Calculated properties

With r²SCAN+rVV10, we obtain for orthorhombic V₃B₄ (110)/fcc Cu (100), coincidence cell 4 a work of separation W_sep of 3.41 J m⁻², a shortest distance across the interface of 2.02 angstrom and a Φ(V₃B₄) − Φ(Cu) of 0.232 eV. With r²SCAN+rVV10, we obtain for TiAl(101) on KBr(001) (rock salt structure) (remark: this method failed a lab check: a work of adhesion's change between two substrates) a work of separation W_sep of 0.480 J m⁻², an adhesion work (no more than twice the surface energy of the metal) of 0.482 J m⁻² and a contact angle of 140 °. Calculations on orthorhombic GeS (001) on top of cubic BaSnO₃ (110) with r²SCAN+rVV10 with HSE06 band edges yield a valence band offset of GeS with respect to BaSnO₃ of 1.95 eV and a conduction band offset of GeS with respect to BaSnO₃ of 1.06 eV. Calculations on hexagonal K₃P (10-10) on top of cubic Si (111) with r²SCAN+rVV10 with HSE06 band edges yield a valence band offset of K₃P with respect to Si of -0.00723 eV and a conduction band offset of K₃P with respect to Si of -0.250 eV. Calculations on P42/m PdS(001) on P4mm BaTiO3(100) with r²SCAN+rVV10 with HSE06 band edges yield a valence band offset of PdS with respect to BaTiO₃ of 0.324 eV and a conduction band offset of PdS with respect to BaTiO₃ of -2.08 eV. With r²SCAN+rVV10 with HSE06 band edges, we obtain for a bilayer with PtSeTe on top of PtSe₂ a conduction band offset of PtSeTe with respect to PtSe₂ of 0.244 eV. Calculations on single-layer GaS on a Mo (110) electrode with r²SCAN+rVV10 yield a work per unit area to rigidly separate the interface of 1.35 J m⁻², a vertical separation dz at the interface of 2.29 angstrom, a WF of the contact of 4.70 eV and a vacuum-level shift ΔE_vac upon sheet adsorption of -0.305 eV. Calculations on monoclinic HfS₃ (001)/chalcopyrite AgGaTe₂ (110) with r²SCAN+rVV10 yield a work of separation W_sep of 0.214 J m⁻², a shortest distance across the interface of 3.59 angstrom and an interface dipole potential of -0.0353 eV. With r²SCAN+rVV10 with HSE06 band edges, we obtain for a monoclinic CuAl (001)/hexagonal SrAgP (10-10) Schottky contact (remark: this method failed a lab check: a barrier's change between two metals on one substrate) an n-type barrier height of 1.03 eV and a p-type barrier height of -0.0870 eV. With r²SCAN+rVV10, we obtain for monolayer MoSi2N4 on Sc(0001) a work per unit area to rigidly separate the interface of 0.783 J m⁻², a vertical separation dz at the interface of 2.32 angstrom, a WF of the contact of 3.61 eV and a vacuum-level shift ΔE_vac upon sheet adsorption of -0.301 eV. With r²SCAN+rVV10 with HSE06 band edges, we obtain for Imma Zn2SnO4(011) [spinel (111)] on P63/mmc MoTe2(0001), fit 2 a valence band offset of Zn₂SnO₄ with respect to MoTe₂ of -2.59 eV and a conduction band offset of Zn₂SnO₄ with respect to MoTe₂ of -0.987 eV. Calculations on single-layer MoSe₂ on an Au (111) electrode with r²SCAN+rVV10 yield a work per unit area to rigidly separate the interface of 0.672 J m⁻², a vertical separation dz at the interface of 2.85 angstrom, a WF of the contact of 5.24 eV and a vacuum-level shift ΔE_vac upon sheet adsorption of -0.685 eV. With r²SCAN+rVV10, we obtain for Pu2C3-type Y₂C₃ (100)/fcc Cu (100) a work of separation W_sep of 2.08 J m⁻², a shortest distance across the interface of 2.00 angstrom and a Φ(Y₂C₃) − Φ(Cu) of -1.20 eV. With r²SCAN+rVV10 with HSE06 band edges, we obtain for I4/mcm Mo5Si3(110) on Fm-3m GeTe(110) (remark: this method failed a lab check: a barrier's change between two metals on one substrate) an n-type barrier height of 0.168 eV and a p-type barrier height of 0.114 eV. Calculations on Fm-3m NdSe(100) on F-43m ZnTe(100) with r²SCAN+rVV10 with HSE06 band edges (remark: this method failed a lab check: a barrier's change between two metals on one substrate; 4f levels left out) yield an n-type barrier height of 0.819 eV and a p-type barrier height of 1.22 eV. With r²SCAN+rVV10 with HSE06 band edges, we obtain for R-3 MnTiO3(01-12) on R-3c CaCO3(10-11), fit 2 a valence band offset of MnTiO₃ with respect to CaCO₃ of 1.11 eV and a conduction band offset of MnTiO₃ with respect to CaCO₃ of -2.67 eV. With r²SCAN+rVV10 with HSE06 band edges, we obtain for cubic K₂O (110) on top of cubic CdTe (110) a valence band offset of K₂O with respect to CdTe of -0.969 eV and a conduction band offset of K₂O with respect to CdTe of 0.955 eV. Calculations on Fm-3m NaCl(110) on C2/c Bi2Se3O10(110), fit 2 with r²SCAN+rVV10 yield a work of separation W_sep of 0.370 J m⁻², a shortest distance across the interface of 2.18 angstrom and an interface dipole potential of 0.260 eV. Calculations on an orthorhombic ZrPtGe (001)/rhombohedral KErTe₂ (0001) Schottky contact with r²SCAN+rVV10 with HSE06 band edges (remark: this method failed a lab check: a barrier's change between two metals on one substrate; 4f levels left out) yield an n-type barrier height of 1.82 eV and a p-type barrier height of -0.176 eV. Calculations on face-centered cubic Pt (111)/monoclinic Nb₂O₅ (100) with r²SCAN+rVV10 yield a shortest distance across the interface of 2.09 angstrom and an interface dipole potential of 0.300 eV. With r²SCAN+rVV10, we obtain for cubic TiC (100)/orthorhombic inverse perovskite Sr₃SiO (010) (remark: this method failed a lab check: work of separation) a work of separation W_sep of 1.22 J m⁻². With DFT-r2SCAN, we obtain for BiLa₃O₆ [P2₁/m] a formation energy of -3.08 eV atom⁻¹. Calculations on I41/a SrWO4(001) on P4/nmm LiOH(001) with r²SCAN+rVV10 with HSE06 band edges yield a valence band offset of SrWO₄ with respect to LiOH of -1.38 eV and a conduction band offset of SrWO₄ with respect to LiOH of -1.62 eV. Calculations on SnAg₇ [Fm-3m] with DFT-r2SCAN yield a modulus of rigidity of 28 GPa and a Young's modulus of 76 GPa. With r²SCAN+rVV10, we obtain for rhombohedral KPrS₂ (0001)/zircon TbVO₄ (100) a work of separation W_sep of 0.274 J m⁻², a shortest distance across the interface of 2.74 angstrom and an interface dipole potential of -2.20 eV. Calculations on tetragonal BaS₃ (100) on top of tetragonal LaOCl (001) with r²SCAN+rVV10 with HSE06 band edges yield a valence band offset of BaS₃ with respect to LaOCl of 1.91 eV and a conduction band offset of BaS₃ with respect to LaOCl of -1.24 eV. With r²SCAN+rVV10, we obtain for orthorhombic RuP₂ (001)/hexagonal WSe₂ (0001), coincidence cell 2 a work of separation W_sep of 0.640 J m⁻², a shortest distance across the interface of 2.59 angstrom and an interface dipole potential of 0.478 eV. Calculations on Pmn21 Te2SO7(110) on P63mc MgTe(10-10) with r²SCAN+rVV10 with HSE06 band edges yield a valence band offset of Te₂SO₇ with respect to MgTe of -2.51 eV and a conduction band offset of Te₂SO₇ with respect to MgTe of -0.793 eV. Calculations on GaN covered by amorphous Y₀.₈Sm₀.₂O₁.₅ with dielectric-dependent PBE0 (remark: a learned potential made the glass; 4f levels left out) yield a computed Eg,ins of 5.47 eV. With r²SCAN+rVV10, we obtain for HfO₂ (010) [Pbca]/α-GaF₃ (01-12) a work of separation W_sep of 2.02 J m⁻², a shortest distance across the interface of 1.88 angstrom and an interface dipole potential of -2.47 eV. Calculations on Pm-3n Mo3Ge(100) on P2/c ScNbO4(010) with r²SCAN+rVV10 (remark: this method failed a lab check: work of separation) yield a work of separation W_sep of 1.54 J m⁻². With HSE06 with spin–orbit coupling, we obtain for the Ga₀.₈₇₅Al₀.₁₂₅N/Ga₀.₅Al₀.₅N interface grown on Al₀.₄₃₇₅Ga₀.₅₆₂₅N(0001) a conduction band offset of Ga0.5Al0.5N with respect to Ga0.875Al0.125N of 0.434 eV, a computed band gap of Ga0.875Al0.125N of 3.53 eV and a computed band gap of Ga0.5Al0.5N of 4.29 eV.